Calculated properties

CrFe2Ni (space group I-4m2) by r2SCAN meta-GGA -> average Bader charge of Cr 0.62 e, average Bader charge of Fe -0.01 e, average Bader charge of Ni -0.60 e